r2SCAN predicts that Au₂Ag₂Mg (space group C2/m) has an elastic constant (C46) of -3.1 GPa. r2SCAN+rVV10 predicts that C₂₇H₂₉NO₆S (space group P1) has an elastic constant (C24) of 1.3 GPa, an elastic constant (C25) of -1.0 GPa, an elastic constant (C26) of -0.4 GPa, an elastic constant (C34) of -1.7 GPa, an elastic constant (C35) of -2.0 GPa and an elastic constant (C36) of 2.3 GPa. r2SCAN gives BaPd3In2 (space group P6/mmm) an elastic constant (C11) of 124 GPa, an elastic constant (C12) of 49.0 GPa, an elastic constant (C13) of 69.1 GPa, an elastic constant (C33) of 185 GPa and an elastic constant (C44) of 39.4 GPa. r2SCAN gives SrCu5P2 (space group Immm) an elastic constant (C44) of 22.7 GPa, an elastic constant (C55) of 56.7 GPa and an elastic constant (C66) of 56.1 GPa. r2SCAN gives IrCo₂Mo (space group Cmcm) an elastic constant (C44) of 114 GPa, an elastic constant (C55) of 118 GPa and an elastic constant (C66) of 156 GPa. r2SCAN predicts that AlZn₈Cu₂ (space group C2/m) (remark: elastically unstable) has an elastic constant (C46) of -13.8 GPa. r2SCAN+rVV10 gives Ca2SnGeSe4 (space group P2/m) an elastic constant (C11) of 97.5 GPa, an elastic constant (C12) of 27.6 GPa, an elastic constant (C13) of 41.2 GPa, an elastic constant (C22) of 96.7 GPa, an elastic constant (C23) of 41.2 GPa and an elastic constant (C33) of 91.5 GPa. r2SCAN+rVV10 gives TiPtS₄ (space group C2/m) an elastic constant (C46) of -14.8 GPa. r2SCAN gives BiLaSr₂O₆ (space group R-3) an elastic constant (C15) of -6.2 GPa. r2SCAN+rVV10 predicts that C₂HAgN₄O₂ (space group P2₁/c) has an elastic constant (C44) of 13.3 GPa, an elastic constant (C55) of 6.4 GPa, an elastic constant (C66) of 5.4 GPa, an elastic constant (C15) of -0.4 GPa, an elastic constant (C25) of -2.7 GPa and an elastic constant (C35) of 8.6 GPa. r2SCAN gives BiCu2O2(PO4) (space group Pnma) an elastic constant (C44) of 48.6 GPa, an elastic constant (C55) of 44.4 GPa and an elastic constant (C66) of 29.6 GPa. r2SCAN predicts that IrRhRuTa (space group Pmmm) has an elastic constant (C11) of 458 GPa, an elastic constant (C12) of 248 GPa, an elastic constant (C13) of 238 GPa, an elastic constant (C22) of 467 GPa, an elastic constant (C23) of 215 GPa and an elastic constant (C33) of 492 GPa. r2SCAN gives In₃Pd₂Sc₃ (space group P-62m) an elastic constant (C11) of 156 GPa, an elastic constant (C12) of 73.9 GPa, an elastic constant (C13) of 66.9 GPa, an elastic constant (C33) of 119 GPa and an elastic constant (C44) of 50.1 GPa. r2SCAN gives RuTi₄Hf (space group C2/m) an elastic constant (C11) of 252 GPa, an elastic constant (C12) of 95.0 GPa, an elastic constant (C13) of 81.5 GPa, an elastic constant (C22) of 227 GPa, an elastic constant (C23) of 91.9 GPa and an elastic constant (C33) of 234 GPa. r2SCAN gives Al₂In₄Ba₃ (space group C2/m) an elastic constant (C44) of 24.5 GPa, an elastic constant (C55) of 25.6 GPa, an elastic constant (C66) of 23.0 GPa, an elastic constant (C15) of -5.2 GPa, an elastic constant (C25) of -5.6 GPa and an elastic constant (C35) of -7.5 GPa. r2SCAN predicts that IrPtCaO₆ (space group P-31c) has an elastic constant (C11) of 231 GPa, an elastic constant (C12) of 124 GPa, an elastic constant (C13) of 74.9 GPa, an elastic constant (C33) of 103 GPa, an elastic constant (C44) of 48.5 GPa and an elastic constant (C15) of 7.5 GPa.